1. monoclinic ordered BiBr2I0.5Cl0.5 (space group Cm): DFT (LDA) lowest optical phonon at the zone centre (negative if imaginary) 34.22 cm⁻¹
2. brookite TiO2 (space group Pbca), +4.5% shear strain between [100] and [001]: DFT-HSE06 lowest optical phonon at the zone centre (negative if imaginary) 110.0 cm⁻¹
3. rhombohedral ordered ZnS0.75Se0.25 (space group R3m): DFT-PBEsol lowest optical phonon at the zone centre (negative if imaginary) 48.16 cm⁻¹, mean lattice thermal conductivity at 300 K 18.11 W/(m K), lattice thermal conductivity across the c axis at 300 K 19.60 W/(m K), mean lattice thermal conductivity at 300 K with a single isotope of each element 19.10 W/(m K)
4. rhombohedral SrBaRbO6Br (space group R3m): MACE-MPA-0 (machine-learned potential) lowest optical phonon at the zone centre (negative if imaginary) 76.82 cm⁻¹
5. Li2Ba2SbAs (space group P-6m2): PET-OMat-S+D3(BJ) (machine-learned potential) lowest optical phonon at the zone centre (negative if imaginary) 64.54 cm⁻¹
6. trigonal Bi2CaO6 (space group P-31m), +1% biaxial strain in the (0001) plane, other dimensions held: BLYP+D3(BJ) (remark: doubtful: it relaxed to a cell whose proportions differ from the given one's by over 8%) lowest optical phonon at the zone centre (negative if imaginary) 52.47 cm⁻¹
7. double perovskite NbAlSr2O6: r²SCAN+D3(BJ)-ATM lowest optical phonon at the zone centre (negative if imaginary) 41.46 cm⁻¹, mean electronic relative permittivity 4.238, long-wavelength refractive index (mean over directions) 2.059, birefringence (extraordinary less ordinary index) 0.000
8. monoclinic Ca4PCl5 (space group C2/m), +2% uniaxial strain along [100], other dimensions held: DFT-r2SCAN lowest optical phonon at the zone centre (negative if imaginary) 59.34 cm⁻¹, mean electronic relative permittivity 3.268, long-wavelength refractive index (mean over directions) 1.808